Calculated properties

(Zn, Zr)-codoped w-AlN with Zn on 16.7% and Zr on 16.7% of cation sites, Al₃₂Zn₈Zr₈N₄₈ SQS (one configuration), (0001) film strained biaxially by -1%, homogeneous +P to -P or reverse switching through the layered hexagonal structure
functional: r2SCAN+rVV10
remark: this method missed its lab check; real films switch at far lower fields
forward intrinsic coercive field (maximum-slope estimate from the switching path): 31.8 MV/cm
homogeneous-switching coercive field from the path's steepest slope, backward: 31.8 MV/cm

In-Ga-Zn oxide (amorphous, 3:1:1 metal atomic ratio), In atom (neighbours O at 2.09, 2.12, 2.14 and 2.21 Å; H at 1.75 Å; nearest metal Ga at 3.11 Å; 1.75 Å from the defect) at an O vacancy with one H 2.2 Å away (charge -1; as H on metal; the missing O was bonded to 4 In; the metals nearest to the vacant site are In at 1.8 Å, In at 2.0 Å, In at 2.4 Å, In at 2.6 Å and In at 3.7 Å)
functional: LAK ΔSCF on r2SCAN geometries
remark: not checked against measurements; a learned potential made the glass; it may ionize in a larger cell; metals trap two of the electrons, and in HSE06 such forms are almost never as stable as charge +1; without the cell's charged background, about 0.2 eV higher per unit of positive charge
In 3d core-level binding energy shift relative to the In average in the defect-free film: -0.16 eV

ZrN in Fm-3m, in biaxial tension in (100), equal strains in the plane, free along its normal
functional: DFT (r2SCAN)
remark: not checked against measurements; approximate; only a few wavevectors were tested
soft-phonon-limited theoretical strength (true stress): 29.7 GPa
biaxial engineering strain at first instability: 8.0 %

single adsorbed Sn atom on θ-TaN(0001) bearing a full NH layer at the next N positions
functional: r2SCAN+rVV10
remark: this method missed its lab check on metal adatoms; the program warned about an electronic state; the slab's magnetism may be an artefact; an idealized termination
adatom adsorption energy E_ads (gas-phase atom as zero, negative if bound): -2.838 eV

wurtzite-type Al₀.₆₇Sc₀.₃₃N(0001) capacitor with Ti-terminated TiN(111) electrodes at zero bias, 8 cation planes thick, ordered alloy with zigzag chains of the rarer cation, rock-salt TiN strained to fit the film, abrupt single-domain model, polarized from bottom to top, with one N vacancy in the outermost layer at the bottom interface, one per 55 Å², neutral cell, planes counted from the interface that the polarization points away from
functional: r2SCAN+rVV10
remark: not checked against measurements; the electrode is strained by up to 5.6%
out-of-plane polar cation–anion displacement in cation layer 1: 0.65 Å
out-of-plane polar cation–anion displacement in cation layer 2: 0.54 Å
out-of-plane polar cation–anion displacement in cation layer 3: 0.53 Å
out-of-plane polar cation–anion displacement in cation layer 4: 0.54 Å
out-of-plane polar cation–anion displacement in cation layer 5: 0.54 Å
out-of-plane polar cation–anion displacement in cation layer 6: 0.54 Å

O-deficient site (V_O) with added H close to the a-HfO₂/a-SiO₂ interface, distance from interface 1 into the amorphous SiO₂: 5.5 Å
functional: DFT (r2SCAN)
remark: one site in one model; not checked against measurements
hydrogen binding energy (positive when bound, relative to the free atom) for a charge-conserving reaction at q = +1: 3.87 eV
hydrogen binding energy (positive when bound, relative to the free atom) for a charge-conserving reaction at q = 0: 0.42 eV
binding energy with respect to atomic H (positive = exothermic binding) at EF = EV of amorphous HfO₂: 2.73 eV
binding energy with respect to atomic H (positive = exothermic binding) at EF = EV + Eg/2 of amorphous HfO₂: 1.76 eV

baddeleyite-type hafnium dioxide, O-site vacancy paired with N incorporated on the O sublattice (V_O–N_O), at O sites with 3 Hf neighbors (average 2.08 Å) and 3 Hf neighbors (average 2.08 Å), spin moment 0 μB in the +3 charge state and 1 μB in the +2 charge state, with the +2 charge state in a metastable structure
functional: DD-r2SCAN
remark: one charge is never the lowest (negative U); the host also self-traps holes; such values missed their lab check
emission bandwidth at 0 K for hole capture by a center of charge +2: 0.52 eV

the gas-phase abstraction Rh(EtCp)(chd) + CH3 → Rh(cyclo[CH2CHCHCHCHCH])(EtCp) + CH4, chd: 1,3-cyclohexadiene
functional: PW6B95-D3(BJ)//ωB97X-D3(BJ)
remark: the same calculation in ωB97M-V missed its lab check on transition metals' reaction enthalpies
ΔH of reaction at 298 K: -107.4 kJ mol⁻¹

fluorinated anatase TiO₂ (001) surface (4.7 terminal F/nm²) with 3.1 HF/nm² adsorbed, 1.28 nm² surface cell
functional: r2SCAN+rVV10
remark: a rebuilt layer, which a real surface needn't reach
mean net atomic charge (Bader) before modification, surface O that gains 2 added H neighbours: -1.08 e
mean net atomic charge (Bader) after modification, surface O with 2 added H neighbors: -1.21 e
dbb(O–Ti), mean over intact back bonds, before modification, surface O bonded to 2 added H: 1.825 Å
mean interatomic distance along intact O–Ti back bonds in the modified surface, for surface O binding 2 added H: 2.170 Å

β-Si₃N₄(0001) functionalized with NH₂ at 6.0/nm² and NH at 6.0/nm², band of the antisymmetric Si-N stretch of NH bonded to two Si (one mode per cell) at the reacting site after the step N-H* + SiHCl3 → N-SiHCl2* + HCl, cell area 1.5 nm²
functional: DFT (PBEsol)
remark: not checked against measurements; the product may have lower forms; rough, from few k-points
total in-plane IR intensity per cell (both components added): 120 km/mol

4H-carborundum, Si-site vacancy paired with Mg incorporated on the Si sublattice (V_Si–Mg_Si), on two quasi-cubic Si lattice sites, total spin moment 0 μB in the 0 charge state and 1 μB in the -1 charge state, a metastable rather than ground state in the -1 charge state
functional: hybrid DFT (HSE06)
remark: the same atoms are lower as another defect; the spin is unsure; may be a broken-symmetry spin state; from an extrapolated curve; such barriers missed their lab check, and real ones can be far lower
Eb,p (classical, CC diagram, q = -1 before capture): 0.98 eV

a single Co adatom on Cu(111) with Ru in a quarter of its top layer
functional: transition-state theory on r2SCAN+rVV10 with PBEsol's prefactor
remark: not checked against measurements; the slab's magnetism may be an artefact; the added element's arrangement is assumed
single-path hopping rate in the most favorable direction at 25 °C: 8.9e+06 s⁻¹
single-path hopping rate in the most favorable direction at 100 °C: 1.1e+08 s⁻¹
single-path hopping rate in the most favorable direction at 250 °C: 2e+09 s⁻¹
single-path hopping rate in the most favorable direction at 400 °C: 9.7e+09 s⁻¹

ordered In₀.₂₅Al₀.₇₅P in P4̄3m, Sn incorporated on the In sublattice (Sn_In), ordered structure, atoms exchanged with the bulk elements
functional: rev-vdW-DF2 with HSE06 band edges
remark: not checked against measurements
formation energy (EF = Eg/2): 0.42 eV
favoured charge state with the Fermi energy at the middle of the band gap: 1 e

bare InN(112̄0), reaction N2H4(g) → N2H3* + H* (dissociative adsorption; N2H3 goes to the In atom and H to the N atom) at two bonded surface atoms (bare In and bare N), 1.40 nm² surface cell
functional: rev-vdW-DF2//r2SCAN+rVV10
remark: not checked against measurements
ΔE_ads before reaction (negative if bound): -1.85 eV
energy of reaction, from isolated reactants to product: -1.11 eV
reaction energy at the most stable site found, from separated reactants to product: -1.96 eV

a-InGaO (In:Ga = 1:1), O atom (bonded to 1 In and 2 Ga; 3.22 Å from the defect) at an O vacancy with one H 2.1 Å away (charge -1; as H on metal; the missing O was bonded to 3 Ga; the metals nearest to the vacant site are Ga at 1.7 Å, In at 1.7 Å, Ga at 2.7 Å, Ga at 3.3 Å and Ga at 3.4 Å)
functional: DFT (r2SCAN)
remark: such values missed their lab check; a learned potential made the glass; metals trap two of the electrons, and in HSE06 such forms are almost never as stable as charge +1; includes a lasting rearrangement of the glass
nuclear quadrupole coupling constant C_Q of ¹⁷O: 5.70 MHz
η (EFG): 0.04

a-InGaO (In:Ga = 3:1), 11 O atoms (those within 4 Å of the defect) at interstitial H (charge -1; as H on metal; nearest metals In at 1.8 Å, In at 2.0 Å, Ga at 2.9 Å, In at 3.1 Å and In at 3.3 Å)
functional: DFT (r2SCAN)
remark: not checked against measurements; a learned potential made the glass; usually not the lowest form at this charge; without the cell's charged background, about 0.2 eV higher per unit of positive charge
site-averaged initial-state O 1s CLBE shift relative to the same sites without the defect: -0.14 eV

zinc blende ZnS, Pt interstitial (Ptᵢ)
functional: hybrid DFT (HSE06)
remark: a lower state may be missing; a charge may not be stable; this method missed its lab check on levels
ZPL position for electron capture by a center of charge +1: 2.60 eV
dFC (electron capture, initial charge state +1): 0.36 eV
avg. phonon energy (e⁻ capture at q = +1): 35 meV
lower bound on the Huang–Rhys factor S for electron capture in charge state +1: 10.2
classical electron capture barrier for charge state +1: 3.49 eV
vertical emission energy for radiative electron capture by the +1 state: 2.24 eV

clean (2 × 1) Si(001) surface, band of the Ge-Si stretch of SiH3 bonded to Ge (one mode per cell) at the reacting site after the step SiH4(g) → SiH3* + H* (at neighbouring atoms of two dimers in one row (bare Si and bare Ge)), cell area 2.4 nm²
functional: DFT (PBEsol)
remark: the product may have lower forms
wave number (harmonic): 342 cm^-1

Al–N(CH₃)₂ bond cleavage in Al(N(CH₃)₂)Cl* to AlCl* + N(CH₃)₂* on the Al-terminated (110) surface of D023-ZrAl₃
functional: harmonic transition-state theory on RPBE//rev-vdW-DF2
log10 of the rate constant of the forward reaction in s⁻¹ at 200 °C: 5.4
log10 of the rate constant of the forward reaction in s⁻¹ at 300 °C: 6.9
log10 of the rate constant of the forward reaction in s⁻¹ at 400 °C: 7.9
log10 of the reverse rate coefficient in s⁻¹ per surface site at 300 °C, for unit coverages of the reacting species: 7.0

bare Co(0001), C atom (bonded to H, 2 C and Ru, and to Co of the surface) of intact adsorbed RuCp2, coverage 1.19 per nm²
functional: r2SCAN+rVV10
remark: partly dissociated, with a bond stretched by over 18%; at best metastable, as a reacted form is lower
bond distance R(C–H): 1.10 Å
smallest bond length d(C–C): 1.49 Å
longest C–C bond: 1.53 Å
bond distance R(C–Ru): 2.22 Å
bond length between adsorbate C and surface Co: 2.21 Å
perpendicular height above the outermost heavy atom of the adsorbate-free substrate: 2.4 Å

RuSi (ruthenium monosilicide) in Pm3̄m, Na diffusing by the vacancy mechanism, on the Ru sublattice, in a pair with one Ru vacancy
functional: RPBE on r2SCAN geometries
remark: the same calculation in r2SCAN missed its lab check; an upper bound; sensitive to the numerical settings
activation energy of diffusion at a fixed vacancy concentration: 3.11 eV

CdSe (cadmium(II) selenide) in P6₃mc, Mg solute atom at an Cd lattice site near the I2 SF on (0001), q = 0
functional: PBEsol on rescaled r2SCAN geometries (VASP)
remark: not checked against measurements
segregation energy at the site closest to the fault plane (negative = bound): 0.009 eV
E_seg at the most stable site near the fault, negative for binding: 0.003 eV

α-Al2O3 in R-3c, Bi on Al's site, charge -1, spin 1/2, about C3 symmetry, nucleus: Bi with 3 O at 2.14 Å, part of the defect and with the most spin
functional: r2SCAN on HSE06 geometries
site spin magnetisation (Voronoi-cell integration): 0.489 electrons

a shorted capacitor of polar (Pca21) ZrO2 (001) between B-ended ZrB2(0001) electrodes, 8 cation planes thick, AlB2-type ZrB2 strained to fit the film, abrupt single-domain model, polarization counted from cubic fluorite
functional: PBEsol on r2SCAN+rVV10 geometries
remark: not checked against measurements
normal component of the electric field within the film (negative if directed against the polarisation): 2.7 MV/cm

In-Ga-Zn oxide (amorphous, 3:2:1 metal atomic ratio), O vacancy holding one H (charge 0; as H on metal; the missing O was bonded to 2 In, 1 Ga and 1 Zn; nearest metals Zn at 1.9 Å, Ga at 2.0 Å, In at 2.5 Å, In at 3.0 Å and In at 3.6 Å)
functional: DFT (r2SCAN)
remark: not checked against measurements; a learned potential made the glass; it may ionize in a larger cell; this form is never the stable one in HSE06
RMS field spread σB of the whole In, Ga and H EPR hyperfine pattern about its center of gravity: 130.2 mT
rms width of the whole ESR spectrum from In, Ga and H hyperfine coupling with the dominant nucleus omitted: 81.7 mT
spin participation ratio (as a fraction of a cell of about 170 atoms): 0.034

conversion of [Ti(C₂O₄)(OH)₂(H₂O)₂] to [Ti(C₂O₄)₂(H₂O)₃] in water with uptake of C₂H₂O₄ and release of H₂O, ligand, in any protonation state: oxalate
functional: PBE0-D3(BJ)/SMD//B3LYP-D4 with no outer waters
remark: not checked against measurements, and ωB97M-V/SMD's mean absolute error on binding constants is 9.3 log units
decadic logarithm of Keq at 25 °C: -1.7

vacant Si site near the SiO₂/Si(001) interface (structural model 3), 0.5 Å deep on the Si side of interface 1, 4 Si bonds at the site
functional: DFT (r2SCAN)
remark: one site in one model; includes a wider rearrangement of the stack; its rebonding leaves an atom further out short of a bond; the same calculation in HSE06 missed its lab check
defect effective U parameter centered on charge state -1: 0.02 eV

one argon atom on suspended monolayer 1H-WSe₂ with a single top-side selenium vacancy, trapped in its well within the hole
functional: HSE06-D3(BJ) on r2SCAN+rVV10 geometries
remark: new bonds form within the sheet; an electronic state is unsure
calculated band gap at Γ for a periodic sheet of 80 atoms: 1.06 eV

clean RuAl(110), ordered monolayer of the carboxylic acid C7H5F9O2 (R-COOH → RCOO* + ½ H2, R = 1H,1H,2H,2H-perfluorohexyl), molecular coverage 3.19 nm⁻², 2 per periodic cell
functional: rev-vdW-DF2
remark: not checked against measurements; r2SCAN+rVV10's magnetism here may be an artefact
energy change per molecule on reaction of the gas with the uncoated surface (negative if energy is released): -1.70 eV
monolayer formation energy per unit area from the uncoated surface and the gas (negative if favourable): -5.4 eV/nm²
Φ_bare: 4.96 eV

CuAu-type In₀.₅Ga₀.₅As, Ti incorporated on the Ga sublattice (Ti_Ga), net magnetization 0 μB (q = +1), 1 μB (q = 0)
functional: DD-r2SCAN + one-dimensional multiphonon theory with HSE06 coupling
remark: other routes probably dominate; such values missed their lab check badly, and real capture can be far faster
direct nonradiative multiphonon electron capture cross section at T = 300 K, initial charge state +1: 4.8e-17 cm²
σp(T = 300 K) for direct multiphonon capture of a hole at a defect of charge 0: 1.6e-19 cm²

5-fold site on the ScF₃(100) surface, reaction Sc* + DME(g) → Sc(DME)* (DME = 1,2-dimethoxyethane) at a top Sc atom (originally bonded to 5 F), 1.62 nm² surface cell
functional: ωB97M-V//r2SCAN+rVV10
remark: not checked against measurements; includes a rearrangement of the surface
ΔE of ligand uptake: -2.31 eV

gas-phase reaction Ru(Me-amd)3 + H2O → Ru(OH)(Me-amd)2 + HMe-amd, Me-amd: N,N'-dimethylacetamidinato
functional: ωB97M-V//PBE0-D3(BJ)
remark: not checked against measurements
ΔG (500 K, 1 bar): 63 kJ mol⁻¹
ΔG (700 K, 1 bar): 47 kJ mol⁻¹